orthorhombic PbSe in Cmcm, two-dimensional (2D) nanosheet, 4 layers / GLLB-SC (remark: doubtful) / average electron effective mass: 0.16 m_e
monoclinic Mg$_{2}$Ti$_{3}$SnO$_{10}$ in Cm / r²SCAN (remark: doubtful) / average electron effective mass: 2.76 m_e
skippenite (Bi$_{2}$Se$_{2}$Te), two-dimensional (2D) nanosheet, 2 layers / PBE+D3(BJ) / average electron effective mass: 0.09 m_e
α-quartz GeO$_{2}$ in P3$_{2}$21 / GGA-PBEsol / average electron effective mass: 0.40 m_e
monoclinic ordered Cd$_{0.5}$Zn$_{0.5}$Br$_{2}$ in C2/m / PBE+D3 / average electron effective mass: 0.26 m_e
monoclinic In$_{2}$B$_{3}$AlAs$_{6}$ in Cm / r²SCAN (remark: doubtful) / average electron effective mass: 0.31 m_e
triclinic Ge$_{2}$SnSiO$_{8}$ in P1 / PBE+D3(BJ) / average electron effective mass: 0.57 m_e
InAl2GaO6 in R3 / GGA-PBE / average electron effective mass: 0.30 m_e